First-principles data

According to OFR2, L12 PtNi3 (Pm-3m) (spins alternating (111) planes) has a net moment of 0.00 μB/atom. When PtNi3 (Cu3Au type, Pm-3m) is measured, the saturation moment per atom is 0.415 μB (0 K, ordered state).
At the LDA (VWN) level, cubic Co1 Ti1 (Pm-3m) (-3.6% uniaxial strain along [111]) (remark: doubtful) shows a net moment of 0.00 μB/atom.
At the r²SCAN+rVV10 level, MnGa2SbO8 (Cmmm) (at 10 GPa) shows a net moment of 0.17 μB/atom.
According to r2SCAN meta-GGA, rhombohedral C4 Cr1 V2 Zr1 (R3m) has a net moment of 0.26 μB/atom.